Within transition-state theory on rev-vdW-DF2//r²SCAN+rVV10, the reaction Si3H8(g) + H* → Si2H5* + SiH4(g) (exchange with a surface group; the molecule's Si atom gives one of its own H atoms to the leaving group, and takes the surface's) at a surface Si atom on H-covered Si(001)-2×1 (2.36 nm² cell) (remark: not checked against measurements) is found to have a log10 of the rate of crossing the barrier in s⁻¹ (from the gas at 1 Torr, per free site, 400 °C) of -7.6, a log10 of the rate of crossing the barrier in s⁻¹ (from the gas at 1 Torr, per free site, 600 °C) of -5.5, a log10 of the rate of crossing the barrier in s⁻¹ (from the gas at 1 Torr, per free site, 800 °C) of -4.2, a log10 of the rate of crossing the barrier in s⁻¹ (from the gas at 1 Torr, per free site, 1000 °C) of -3.2, a log10 of the rate constant of crossing the barrier in s⁻¹ (from the adsorbed state, 400 °C) of 1.3 and a log10 of the rate constant of crossing the barrier in s⁻¹ (from the adsorbed state, 600 °C) of 3.9.
NiLuC2 (#38) (crystal structure from r²SCAN, cell edges a, b, c in order of increasing length) was studied in r²SCAN + SOC (remark: the lattice has imaginary phonons at 295 K in one or more functionals), where its product ρλ of resistivity and mean free path (constant mean free path, along a) equals 9.92 ×10⁻¹⁶ Ω m², its product ρλ of resistivity and mean free path (constant mean free path, along b) equals 36.9 ×10⁻¹⁶ Ω m², its product ρλ of resistivity and mean free path (constant mean free path, along c) equals 67.9 ×10⁻¹⁶ Ω m² and its product ρλ of resistivity and mean free path (constant mean free path, from the conductivity's mean over directions) equals 21.0 ×10⁻¹⁶ Ω m².
Within B2GP-PLYP-D3(BJ)//ωB97X-D3(BJ), the gas-phase dissociative electron attachment e⁻ + Ti(iPr)(OMe)3 → Ti(OMe)3 + iPr⁻ (remark: not checked against measurements) is found to have a thermochemical threshold energy at 0 K of 2.56 eV.
splitting of SiHN(CH3)2* into N(CH3)2* + SiH* on the mixed cobalt/silicon-terminated CoSi(100) surface was studied in harmonic transition-state theory on r²SCAN+rVV10//rev-vdW-DF2 (remark: the same calculation in rev-vdW-DF2 missed its lab check on barriers; the slab's lower magnetic state isn't used), where its log10 of the forward rate constant in s⁻¹ (200 °C) equals 2.7, its log10 of the forward rate constant in s⁻¹ (300 °C) equals 4.6, its log10 of the forward rate constant in s⁻¹ (400 °C) equals 5.9 and its log10 of the backward rate constant in s⁻¹ (300 °C, per site at unit coverages) equals 6.3.
monoclinic (P21/c) ZrO2 with Ge on 18.8% of the cation sites (stress-free, one quasi-random Zr26Ge6O64 cell) was studied in DFT-LDA, where its mean static permittivity (at fixed strain) equals 20.4, its lowest principal static permittivity (at fixed strain) equals 16.9, its middle principal static permittivity (at fixed strain) equals 20.0 and its highest principal static permittivity (at fixed strain) equals 24.3.
gaseous Rh(PF3)3 (name: tris(trifluorophosphine)rhodium) was studied in ωB97M-V//ωB97X-D3(BJ) (remark: not checked against measurements), where its vertical ionization energy equals 8.29 eV, its adiabatic ionization energy equals 7.32 eV, its vertical electron affinity equals 2.23 eV, its adiabatic electron affinity equals 3.15 eV and its anion vertical detachment energy equals 4.12 eV.
An O atom (bonded to 2 In and 1 Ga; 3.58 Å from the defect) at an O vacancy (charge 0; the missing O was bonded to 1 In and 2 Ga; nearest metals In at 1.6 Å, Ga at 1.7 Å, Ga at 2.1 Å, Ga at 3.5 Å and Ga at 3.7 Å) in amorphous In-Ga-Zn oxide (In:Ga:Zn = 1:2:1) was studied in HSE06 on r²SCAN geometries (remark: such values missed their lab check; a learned potential made the glass), where its quadrupole coupling C_Q of ¹⁷O equals 5.40 MHz.
a freestanding GaN thin film with (0001) orientation and 3 cation layers derived from the wurtzite structure (P63mc) (2×2 slab, positive and negative faces covered with OH⁻ and H⁺, respectively, at 3 per 35 Å² each) was studied in r²SCAN+rVV10 (remark: not checked against measurements; rough, as the bare film leaves this phase), where its energy change from the bare film (per pair of charges put on the faces, taking up H2O, negative if favorable) equals -2.649 eV.